Simulation summary

1. ScCuO2, (11-20) film, about 10 Å thick, with Y for the outermost Sc: DFT (r2SCAN) calculated smallest direct gap 2.229 eV
2. Na₂HgF₄ [C2/m]: hybrid DFT (HSE06) lattice constant a 12.24 Å, lattice constant b 3.418 Å, lattice constant c 5.712 Å, density 5.021 g/cm³, mean distance to the nearest neighbour 2.205 Å, β of the conventional cell 116.8 °